Simulation summary

Crystal & Space group & Theory & Volume [Å³/atom] \\
\hline
V$_3$Mo$_3$Ge$_2$ & Pmm2 & DFT (PBEsol) & 14.0 \\